First-principles data

AgZnSbO4 (I-4) by DD-r2SCANH → calculated Eg^dir 3.621 eV
RhCs₂ClBr₅ (I4mm) by PET-OMat-S (machine-learned potential) → lowest q = 0 optical phonon frequency ν_opt (minus sign if imaginary) 32.56 cm-1
CuLiP₂ (C2/m) by HSE → calculated Eg^dir 2.202 eV
MgTa₃ (P4/mmm) by GAM → calculated VBM–CBM gap 0.00 eV
HgF₂ (mercury(II) fluoride) (Fm3̄m) by RPA@r2SCAN → formation enthalpy -1.49 eV/atom [lab value: formation enthalpy = -422.6 kJ/mol, or -1.46 eV/atom (fluorite (C1), 298.15 K)]
SrNa₂SbH (P4/mmm) by GGA-PBEsol (remark: doubtful: the gap is so narrow that the bands may be inverted) → harmonic mean of the directional hole effective masses 0.244 m_e
RbPdO6Br (P312) by DFT-LDA (remark: without LO-TO splitting) → highest Γ-point phonon frequency 670 cm-1
V6CoPd (Pm-3) by r²SCAN → formation enthalpy -0.14 eV/atom